Computed values

r2SCAN+SOC run on CaScPt2Al (space group I-4m2), (100) surface, 8.3 Å film finished: work function φ = 3.42 eV
r²SCAN run on ordered Sc₀.₂₅In₀.₂₅Al₀.₅N (space group Pmm2, orthorhombic), neutral vacant N site (site 1 of 4), 32 atoms per supercell, pure elements as reference finished: formation energy E_f = 3.62 eV
r²SCAN run on YZrBi (space group I4/mmm), Sb substituting for Bi, 1 in 10 finished: energy of substitution = -0.77 eV
PBEsol run on CoNi₂(010) slab (space group C2/c, monoclinic), t_film = 11.0 Å finished: surface energy γ = 2.89 J m-2
HSE06 run on FeRhNi₂ (space group I4/mmm, tetragonal) finished: electronic density of states near the Fermi level (within about 0.2 eV) = 0.308 states/eV per atom, spin polarization P close to the Fermi level = -20.26 %, highest spin moment of any atom = 3.445 μB
PBEsol run on NiTaO4 (space group I41md), (100) surface, 9.8 Å film (remark: doubtful: two programs disagree under PBEsol) finished: magnetic moment = 0.17 μ_B/atom
HSE06 run on Pd2AuCu3 (space group P4/mmm), (110) surface, 8.6 Å film (remark: doubtful) finished: work function φ = 4.86 eV
OFR2 run on Zr₅TaN₆ (space group Pm, monoclinic), S-on-N substitution (next to 1 Ta and 5 Zr), 1 out of 12 finished: electronic density of states near the Fermi level (within about 0.4 eV) = 0.354 states/eV per atom
HSE06 run on LaAu₂ZnAl₂ (space group C2/m, monoclinic), Cd-on-Au substitution, 1 out of 8 finished: energy of substitution = 1.25 eV
rev-vdW-DF2 run on YZr₂Ga, (110) film, approximately 8 Å thick, indexed in the ordered unit cell, with Ta on the outermost Zr sites finished: electronic density of states near the Fermi level (within about 0.2 eV) = 1.335 states/eV per atom
MGGAC run on AgNCO (space group P21/m), Bi substituting for C, 1 in 8 finished: net magnetic moment of the simulation cell (spin only) = 0.998 μB, highest spin moment of any atom = 0.549 μB
r²SCAN run on Ga₃Al₃P₄Sb₂ (space group Cm, monoclinic), neutral Ga interstitial, supercell of 36 atoms finished: maximum host-atom displacement = 0.182 Å
HSE06 run on ordered Al₀.₂₅In₀.₇₅P₀.₂₅As₀.₂₅Sb₀.₅ (space group Amm2, orthorhombic) finished: electron effective mass = 0.06 mₑ
vdW-DF2 run on ordered LaP₀.₅As₀.₅ (space group P4/mmm, tetragonal), neutral P interstitial, 32 atoms per supercell, pure elements as reference (remark: doubtful: it includes the strain energy of another functional's geometry) finished: formation energy E_f = 2.74 eV
optPBE-vdW run on Mn₃Ge(311) slab (space group Pm3̄m, cubic), t_film = 4.3 Å (remark: doubtful) finished: magnetic moment = 1.14 μ_B/atom
PBEsol run on CoCu2Al (space group R3m) finished: B0 = 156 GPa